DFT results

r2SCAN+rVV10 predicts that the ligand transfer F* + SiCl2(CH3)2 → Cl* + SiFCl(CH3)2, which hands Cl to a top Mg atom (originally bonded to 5 F) on (110) MgF2 surface (1.58 nm² cell) (remark: the ligand ends on another atom) has a Cl-Mg distance in the product between the atoms that were meant to bond of 3.78 Å.